Simulation summary

Compound	Symmetry	System	Theory	Remark	Result	measured
Hf2RhNi	P4/mmm, No. 123	-	vdW-DF-cx	-	wavenumber of the lowest-lying optical phonon at the Brillouin zone centre (negative if imaginary) 83.89 cm⁻¹	-
PtNi2Pb	I-4m2	-	r²SCAN	doubtful	wavenumber of the lowest-lying optical phonon at the Brillouin zone centre (negative if imaginary) 117.3 cm⁻¹	-
strontium hafnium oxide	Cmcm, No. 63	keeping the SrPtO3 lattice	r2SCAN+D3(BJ)-ATM	-	wavenumber of the lowest-lying optical phonon at the Brillouin zone centre (negative if imaginary) 56.61 cm⁻¹; average high-frequency dielectric constant 4.154; polarization-averaged long-wavelength refractive index 2.038	-
CsCl-type cobalt monoaluminide	-	applied [001]–[110] shear of +1.5%	r²SCAN	-	wavenumber of the lowest-lying optical phonon at the Brillouin zone centre (negative if imaginary) 337.4 cm⁻¹	-
C40 CrSi2	P6222	-1% biaxial strain in the (0001) plane	r²SCAN	-	wavenumber of the lowest-lying optical phonon at the Brillouin zone centre (negative if imaginary) 211.6 cm⁻¹	-
Na2AsPS4	P1, No. 1	-	r²SCAN	-	wavenumber of the lowest-lying optical phonon at the Brillouin zone centre (negative if imaginary) 62.20 cm⁻¹; average high-frequency dielectric constant 4.861; polarization-averaged long-wavelength refractive index 2.205	-
Ta2TiSi2C5	P3m1, No. 156	(11-20) in-plane biaxial strain of -1.5%	PBEsol	-	wavenumber of the lowest-lying optical phonon at the Brillouin zone centre (negative if imaginary) 48.43 cm⁻¹	-
CaBiO3	R3, No. 146	-	r²SCAN	-	wavenumber of the lowest-lying optical phonon at the Brillouin zone centre (negative if imaginary) 96.11 cm⁻¹; average high-frequency dielectric constant 4.715; polarization-averaged long-wavelength refractive index 2.171; double refraction (ne − no) 0.013	-
NbCo2Cu	Fm-3m	on the lattice of NbCo2Al	r²SCAN	-	wavenumber of the lowest-lying optical phonon at the Brillouin zone centre (negative if imaginary) 150.6 cm⁻¹	-
SrCaO4	C2, No. 5	(001) in-plane biaxial strain of -3%	PBEsol	-	wavenumber of the lowest-lying optical phonon at the Brillouin zone centre (negative if imaginary) 129.2 cm⁻¹; average lattice thermal conductivity at 300 K 5.212 W/m-K; mean κ_lat of the monoisotopic crystal at T = 300 K 5.228 W/m-K	-
LaCdSi	I41md, No. 109	keeping the LaAgSi lattice	PBEsol	-	wavenumber of the lowest-lying optical phonon at the Brillouin zone centre (negative if imaginary) 67.85 cm⁻¹	-
MgO2	Pa-3	-3% biaxial strain in the (001) plane	optB88-vdW	-	wavenumber of the lowest-lying optical phonon at the Brillouin zone centre (negative if imaginary) 211.8 cm⁻¹	-
BaCa3Zn2	P4mm, No. 99	-	PET-OMat-S (machine-learned potential)	-	wavenumber of the lowest-lying optical phonon at the Brillouin zone centre (negative if imaginary) 41.85 cm⁻¹	-
LiLu2RuO6	P21/c, No. 14	-	r²SCAN	-	wavenumber of the lowest-lying optical phonon at the Brillouin zone centre (negative if imaginary) 59.99 cm⁻¹	-
greenockite (cadmium monosulfide)	-	[0001] axis strained uniaxially by +1%	r²SCAN	-	wavenumber of the lowest-lying optical phonon at the Brillouin zone centre (negative if imaginary) 42.63 cm⁻¹; average high-frequency dielectric constant 5.409; polarization-averaged long-wavelength refractive index 2.326	unstrained CdS (P63mc): electronic permittivity 5.24; unstrained CdS (greenockite, P63mc): refractive index 2.506 (at 589 nm)
MgCd3SeTe3	Pmm2, No. 25	[010] axis strained uniaxially by -2%	PBEsol	-	wavenumber of the lowest-lying optical phonon at the Brillouin zone centre (negative if imaginary) 30.77 cm⁻¹	-
epsilon-indium(II) selenide	P-6m2, No. 187	[0001] axis strained uniaxially by +1.6%	rVV10	doubtful: differences from other cells or methods may come from unequal k-meshes, smearings or other settings	wavenumber of the lowest-lying optical phonon at the Brillouin zone centre (negative if imaginary) 16.59 cm⁻¹	-
SrIn2P2	P63/mmc, No. 194	-	r²SCAN	-	wavenumber of the lowest-lying optical phonon at the Brillouin zone centre (negative if imaginary) 37.32 cm⁻¹; average lattice thermal conductivity at 300 K 7.532 W/m-K; c-axis phonon thermal conductivity κph at T = 300 K 5.593 W/m-K; mean κ_lat of the monoisotopic crystal at T = 300 K 7.560 W/m-K	-
SrZn2P4	I4/mmm	-	PET-MAD-S 1.6 (machine-learned potential)	-	wavenumber of the lowest-lying optical phonon at the Brillouin zone centre (negative if imaginary) -252.5 cm⁻¹	-
InGa3P4	Amm2, No. 38	-	PBEsol	-	wavenumber of the lowest-lying optical phonon at the Brillouin zone centre (negative if imaginary) 57.91 cm⁻¹; average lattice thermal conductivity at 300 K 44.85 W/m-K; mean κ_lat of the monoisotopic crystal at T = 300 K 46.61 W/m-K	-
MgInAlTe4	I-4, No. 82	-	PET-MAD-S 1.6 (machine-learned potential)	-	wavenumber of the lowest-lying optical phonon at the Brillouin zone centre (negative if imaginary) 55.77 cm⁻¹; average lattice thermal conductivity at 300 K 4.138 W/m-K; κL (⊥ c, 300 K) 3.580 W/m-K; c-axis phonon thermal conductivity κph at T = 300 K 5.255 W/m-K; mean κ_lat of the monoisotopic crystal at T = 300 K 4.224 W/m-K	-
In4AlN5	R3m	-4.5% uniaxial strain along [1-100], other dimensions held	PET-OMat-S (machine-learned potential)	-	wavenumber of the lowest-lying optical phonon at the Brillouin zone centre (negative if imaginary) 51.74 cm⁻¹	-
MgZn3S4	Pmm2, No. 25	-	r²SCAN	-	wavenumber of the lowest-lying optical phonon at the Brillouin zone centre (negative if imaginary) 76.10 cm⁻¹; average lattice thermal conductivity at 300 K 16.91 W/m-K; mean κ_lat of the monoisotopic crystal at T = 300 K 17.54 W/m-K	-
CdZn3O4	P-4m2, No. 115	-	PBEsol	-	wavenumber of the lowest-lying optical phonon at the Brillouin zone centre (negative if imaginary) 62.19 cm⁻¹	-
AgPbF6	P-1, No. 2	-	HSE06	-	wavenumber of the lowest-lying optical phonon at the Brillouin zone centre (negative if imaginary) 23.54 cm⁻¹	-
VCrB2	Amm2, No. 38	pressure: 10 GPa	PBEsol	-	wavenumber of the lowest-lying optical phonon at the Brillouin zone centre (negative if imaginary) 290.6 cm⁻¹	-
TaNi	P4/nmm, No. 129	-	HISS	-	wavenumber of the lowest-lying optical phonon at the Brillouin zone centre (negative if imaginary) 151.8 cm⁻¹	-
Ba2Te2SeS	P1, No. 1	(001) in-plane biaxial strain of +1.2%	PET-OMat-S (machine-learned potential)	-	wavenumber of the lowest-lying optical phonon at the Brillouin zone centre (negative if imaginary) 27.07 cm⁻¹	-
Cd3Pt4Hg	I4/mmm, No. 139	keeping the Cd3Pt4Zn lattice	r²SCAN	-	wavenumber of the lowest-lying optical phonon at the Brillouin zone centre (negative if imaginary) 78.66 cm⁻¹	-
Rb3KI4	Cmmm, No. 65	(001) in-plane biaxial strain of -2%	PBEsol	-	wavenumber of the lowest-lying optical phonon at the Brillouin zone centre (negative if imaginary) 20.30 cm⁻¹; average high-frequency dielectric constant 2.928; polarization-averaged long-wavelength refractive index 1.711	-
2H delafossite YCuO2	-	[0001] axis strained uniaxially by +1.6%	r²SCAN	-	wavenumber of the lowest-lying optical phonon at the Brillouin zone centre (negative if imaginary) 43.66 cm⁻¹; average high-frequency dielectric constant 4.618; polarization-averaged long-wavelength refractive index 2.149	-
Hf2SiC	P63/mmc, No. 194	keeping the Hf2SiN lattice	MACE-MPA-0 (machine-learned potential)	-	wavenumber of the lowest-lying optical phonon at the Brillouin zone centre (negative if imaginary) 65.54 cm⁻¹	-